DFT results

At the r2SCAN+rVV10 level, C10H10N2S6 (P-1) shows a density of states effective mass for electrons of 3.7 m_0, an electron effective density of states (Nc) at room temperature of 1.8e+20 cm⁻³, a splitting between the lowest and second-lowest conduction bands of 0.04 eV, a mh* of 2.5 m_0, a valence band DOS mass of 2.5 m_0 and a valence band effective density of states Nv at room temperature of 9.8e+19 cm⁻³.